Computed values

Ga3Sr3Ge2SbO14 (P321), Cu in an interstitial position (Cu_i); r²SCAN, against HSE06's band edges; defect's donor level, below the conduction-band bottom 0.52 eV; defect's deepest level, from the nearer band edge 2.47 eV; defect's acceptor level, above the valence-band top 4.52 eV
Sc4Hf3O12 (P-1), interstitial Ni; r²SCAN, against HSE06's band edges; defect's donor level, below the conduction-band bottom 1.92 eV; defect's acceptor level, above the valence-band top 4.88 eV; defect's deepest level, from the nearer band edge 2.10 eV
ZrMgN2 (I4_1/amd), missing N atom (V_N); a hydrogen-like model (on r²SCAN's band mass) (remark: a hydrogen-like estimate); defect's donor level, below the conduction-band bottom 0.00 eV
orthorhombic AIS, O in an interstitial position (O_i); r²SCAN, against HSE06's band edges; defect's donor level, below the conduction-band bottom 1.17 eV; defect's acceptor level, above the valence-band top 1.41 eV; defect's deepest level, from the nearer band edge 0.43 eV